DFT results

| compound | case | functional | remark | result |
|---|---|---|---|---|
| bilayer with Mo₀.₂₅W₀.₇₅S₂ on top of WSeS | - | HSE06 with r2SCAN's spin-orbit shift | - | theoretical lower sheet's gap 1.904 eV; theoretical upper sheet's gap 2.048 eV |
| crystalline W electrode on a-ZrO₂, interfacial oxygen 2 nm⁻² | - | DFT-r2SCAN | a learned potential made the glass; this method failed its lab check | effective work function 4.112 eV |
| cubic GaP(100) on tetragonal Ga₂AsP(001) [zincblende (100)], fit 4 | - | r2SCAN+rVV10 with HSE06 band edges | not checked against measurements | valence offset (film less substrate) -0.33 eV; conduction offset (film less substrate) 0.12 eV |
| Zr₃Ga₂/AlSb(001) metal-semiconductor junction | - | DFT-r2SCAN | - | interface energy 0.33 J/m² |
| Co(0001) on Si3N4(10−10) (β-silicon nitride structure) | - | r2SCAN+rVV10 | this method failed its lab check | work of separation 2.53 J/m²; work of adhesion (at most twice the metal's surface energy) 2.53 J/m²; contact angle 90 degrees |
| Pnma NiSi(001) on Pmn21 AgCu2PS4(110) | - | r2SCAN+rVV10 | this method failed a lab check: work of separation | work of separation 1.06 J/m² |
| Zr₅Si₃/Ga₂AsSb(001) metal-semiconductor junction | - | DFT-r2SCAN | - | interface energy 0.11 J/m² |
| As_Si substitutional defect at the Si(111)-SiO₂ interface, graded-interface model | 2D concentration of 1.95×10¹⁴ atoms per cm² | DFT-HSE06 | a nearly equal site gives another shift; an idealized interface; this method failed its lab check | segregation energy (from the interior of Si) -0.01 eV |